Calculated properties

DFT-HSE06 predicts that a Fe-for-Hf substitution (Fe_Hf) in hafnium zirconate (HfZrO4) (Pc) (ordered alloy, lowest-energy configuration for each charge state) (remark: the supercell may bias an open shell's anisotropy; a doubtful electronic state; not checked against measurements) has a Fermi level above E_V at which the stable charge state changes between -1 and -2, for a hydrostatic volume change of -1.5% of 3.474 eV, a Fermi level above E_V at which the stable charge state changes between -1 and -2, for a hydrostatic volume change of +1.5% of 3.299 eV, a defect level E(-1/-2) − E_v, (001) biaxial strain of -2% of 3.505 eV, a defect level E(-1/-2) − E_v, (001) biaxial strain of +2% of 3.282 eV, a (-1/-2) charge transition level above the VBM at -1% strain under uniaxial stress along [100] of 3.366 eV and a (-1/-2) charge transition level above the VBM at +1% strain under uniaxial stress along [100] of 3.398 eV.

PBEsol ΔSCF on r2SCAN+rVV10 geometries gives a C atom (bonded to 3 H and Si; one of 3 alike) of intact adsorbed SiMe3(NMe2) on clean Mo(110) (at a coverage of 0.89/nm²) (remark: not checked against measurements; at best metastable, as a reacted form is lower) a C 1s core-level shift vs. C bound to 3 H and Si in gas-phase DMATMS after adding the work function of the adsorbate-free surface of -0.68 eV.

ωB97M(2)//PBE0-D3(BJ) gives the gas-phase reaction Hf(OMe)4 → HfH(OMe)3 + HCHO (remark: not checked against measurements; the saddle lies below the separated products) a one-step activation enthalpy at 298 K of 227.1 kJ mol⁻¹.

one-shot HSE06 on r2SCAN+rVV10 orbitals and geometries gives an unsupported (011) thin film of polar orthorhombic HfO2 (space group Pmn21) with a thickness of 5 metal-atom layers (Miller indices based on a 3.4 × 5.1 × 3.8 Å unit cell, F⁻ adsorption on the positive face and F-for-O substitution on the negative face, 1 of each per 43 Å² surface cell) (remark: this method missed its lab check; it may have no barrier to the lower form; only metastable; the k-mesh can miss a band edge) a bulk-based ionization potential (IP) of the positive polar face of 9.31 eV and a bulk-based ionization potential (IP) of the negative polar face of 8.89 eV.

DFT-r2SCAN predicts that an In atom (bonded to 5 O; 3.50 Å from the defect) at an O vacancy holding one H (charge -1; as H on metal; the missing O was bonded to 3 Ga; nearest metals Ga at 1.9 Å, Ga at 2.0 Å, Ga at 2.6 Å, Ga at 3.2 Å and Ga at 3.4 Å) in amorphous InGaO_x (In/Ga = 1/5) (remark: such values missed their lab check, which had only other elements; a learned potential made the glass; metals trap two of the electrons, and in HSE06 such forms are almost never as stable as charge +1) has an indium-115 quadrupolar coupling C_Q of -275 MHz and an asymmetry parameter η of the electric field gradient tensor of 0.77.

r2SCAN + Boltzmann transport with a constant relaxation time predicts that SrCu (P6_3/mmc) (r2SCAN-optimized geometry) (remark: this method missed its lab check on Hall coefficients for a constant mean free path; without dispersion, so weakly bound layers or chains may lie too far apart) has an ordinary R_H at 295 K (H ∥ a, low-field limit, negative if electron-like) of -3.52 ×10⁻¹⁰ m³/C, a weak-field ordinary Hall constant at 295 K for a c-axis field (positive if hole-like) of 4.04 ×10⁻¹⁰ m³/C and a direction-averaged ordinary low-field Hall coefficient R_H at 295 K (negative for electrons) of -1.00 ×10⁻¹⁰ m³/C.

PW6B95-D3(BJ)//ωB97X-D3(BJ) gives the bimolecular oxidative-addition reaction between Mo(CO)5(g) and SiH2Cl2(g) producing Mo(SiH2Cl)Cl(CO)5(g) (remark: the same calculation in ωB97M-V missed its lab check on transition metals' reaction enthalpies) an enthalpy change from reactants to products at 298 K of 0.2 kJ mol⁻¹.

transition-state theory on ωB97M-V//PBE0-D3(BJ) predicts that the gas-phase reaction W(NEt2)6 + NH3 → W(NH2)(NEt2)5 + HNEt2 (remark: not checked against measurements; the barrier from the reactants' complex may be much higher) has a log10 of the pseudo-first-order rate coefficient (s⁻¹) at 200 °C under 100 Pa of the co-reactant of -29.8, a log10 of the pseudo-first-order rate coefficient (s⁻¹) at 300 °C under 100 Pa of the co-reactant of -24.3 and a log10 of the pseudo-first-order rate coefficient (s⁻¹) at 400 °C under 100 Pa of the co-reactant of -20.4.

CCSD(T)//PBE0-D3(BJ) predicts that the gas-phase reaction Pt(CO)4 → Pt(CO)3 + CO (remark: not checked against measurements) has a bond dissociation energy at 298 K (as an enthalpy) of 45.8 kJ mol⁻¹.

LDA on rescaled PBEsol geometries predicts that the ledge along [010] on the (100) surface terminated by the Al layer of ruthenium monoaluminide (RuAl) (Pm-3m) ((401) vicinal model, 11.9 Å terrace width, non-reconstructed one-layer step, energetically preferred edge termination in PBEsol halfway between the chemical potential limits, 6-coordinate Al as its lowest-coordinated atom, aluminum surplus of 0.5 atoms per edge repeat referenced to crystal and terraces) (remark: the same calculation in r2SCAN+rVV10 missed its lab check) has a step formation energy per period at chemical potentials midway between the elemental limits of 945 meV, a step formation energy β per unit length (chemical potentials halfway between the elemental limits) of 319.3 meV/Å, a step formation energy per period in the Ru-rich limit (μ_Ru of pure Ru) of 1259 meV and a step formation energy per period in the Al-rich limit (μ_Al of pure Al) of 631 meV.

RPBE//rev-vdW-DF2 gives the reaction (EtCp)* → cyclo[C(CHCH3)CHCHCHCH]* + H* on Ni(111) (remark: not checked against measurements) an energy change of the surface reaction, each species adsorbed on its own of 0.04 eV.

ωB97M-V//ωB97X-D3(BJ) predicts that the vapor-phase abstraction reaction of SiH2I2 with chlorine atoms producing SiHI2 and HCl (remark: this method missed its lab check on activation energies; a lower saddle may exist) has an enthalpy of the doublet transition state relative to the separated reactants at 298 K of -5.4 kJ mol⁻¹.

r2SCAN+rVV10 gives the reaction Si-O + H2O → Si-OH + H-O of one molecule with one Si-O bond in ZrSiO4 (amorphous) (at one 1.67 Å bond picked as typical, with the attacked Si bonded to 4 O, and the leaving O to 1 Si and 2 Zr at angles of 126° and 129° to the bond, before the molecule comes) (remark: a learned potential made the glass) a Bader charge on the attacked Si atom of 3.23 e and a Bader effective charge of the departing O atom of -1.52 e.

binary-encounter-Bethe (BEB) theory on Hartree-Fock orbitals with an ωB97M-V threshold gives gaseous PClBr2 (name: dibromochlorophosphine) (remark: not checked against measurements) a maximum of the total ionization cross section σ_ion(E) for electron collisions of 13.7 Å² and a position of the maximum in the electron ionisation cross-section of 64 eV.

r2SCAN+rVV10 predicts that one Ar atom in a-SiC:H with 42 at.% H (modeled as Si40C44H60) (bottleneck site of one supercell, within a ring formed by 9 Si and 9 C atoms, centred 1.56 Å from the closest atom of the undistorted network, shortest contact Ar···H = 2.09 Å) (remark: the glass is a bond-switching model) has a length of the jump through the saddle point of 6.3 angstrom, a maximum net displacement of a glass atom in the jump over the barrier of 1.0 angstrom, an E_m of that single hop from its higher-energy site (coarser settings) of 1.53 eV and a hopping barrier for that one jump from its deeper minimum, using coarser settings of 2.52 eV.

ωB97M-V//ωB97X-D3(BJ) predicts that gaseous NbF5(AsH3) (name: (arsine)pentafluoroniobium) (remark: not checked against measurements) has a vertical IP of 11.55 eV, an adiabatic ionisation energy (cation relaxes to weakly associated fragments) of 9.55 eV, an EA_v of 0.93 eV, an AEA of 1.79 eV and a vertical detachment energy (VDE) of the anion of 2.45 eV.

r2SCAN on r2SCAN+rVV10 geometries predicts that an O atom (in C8H11O2Si; bonded to C and Si; accepting an H bond from O) of the adsorbed product of the step O-H* + SiPh(OMe)3 → O-SiPh(OMe)2* + MeOH on amorphous SiO2 surface at a coverage of 4.1 OH per nm² (at a coverage of 0.69/nm²) (remark: one small patch, and a learned potential made the glass; the surface is metastable, as it has a lower form; the product may have lower forms) has an atoms-in-molecules (AIM) charge on O in the ground state of -1.39 e, a final-state partial charge on O from Bader analysis, including the charge of the core hole of -0.79 e and a core-hole-induced increase in the adsorbate's Bader electron count (overestimates CT) of 0.09.

r2SCAN on PBEsol geometries gives oxygen atoms randomly occupying nitrogen lattice sites in tantalum heminitride (Ta2N) (P-3m1) (c = 3.0/100 per lattice site, or 9% relative to N sites only) an approximate Ta share of the projected DOS at the Fermi level of 95 %, an approximate N share of the projected DOS at the Fermi level of 4 % and an approximate O share of the projected DOS at the Fermi level of 1 %.

PBE0-D3(BJ)//ωB97X-D3(BJ) predicts that the reactant complex of the gas-phase oxidative addition Ir(acac)(CO) + H2O → IrH(acac)(OH)(CO) (singlet; acac: acetylacetonate) (remark: not checked against measurements) has a ΔH_298 with respect to the isolated reactants of -121.9 kJ mol⁻¹.

ωB97M-V//ωB97X-D3(BJ) gives the dissociation of Ni(CO)2⁺ into Ni(CO) and CO⁺ in the gas phase (remark: not checked against measurements; unsure, as CCSD(T) disagrees; the double hybrid and the other functionals disagree) an E_diss at 0 K of 8.69 eV.

r2SCAN+rVV10//rev-vdW-DF2 gives CH2C(C)CCHCHC adsorbed on Ru(0001) (remark: the same calculation in rev-vdW-DF2 missed its lab check) a formation energy ΔE_f with respect to gaseous CH4 and H2 of 7.45 eV.

r2SCAN+rVV10 predicts that the reaction MoCl5 → MoCl4* + Cl* on bare Pt(111) (1.07 nm² cell) (remark: this method missed its lab check on barriers; its electronic state is in doubt) has an energy of the transition state with respect to the separated reactants of -3.11 eV.

HSE06 on r2SCAN geometries predicts that an O atom (bonded to 3 Ga at 1.85 to 1.94 Å) in amorphous In-Ga-Zn oxide (In:Ga:Zn = 1:3:2) (defect-free, quenched sample 5) (remark: such values missed their lab check; a learned potential made the glass) has a ¹⁷O quadrupole coupling constant (C_Q) of 5.22 MHz.

scalar-relativistic MP2 predicts that an isolated pair of neutral Y and Hf atoms (lowest electronic state found, relative to the separate atoms) (remark: not checked against measurements; lacks spin-orbit coupling, which matters here) has an energy relative to the separated atoms at R = 2 Å of 0.748 eV, an energy relative to the separated atoms at R = 2.2 Å of -0.589 eV and an energy relative to the separated atoms at R = 2.4 Å of -0.900 eV.